{"formula": "Zr4CuZnGa2", "sg": "R-3m", "xc": "PET-OMat-S (machine-learned potential)", "ΔHf [eV atom⁻¹]": -0.4}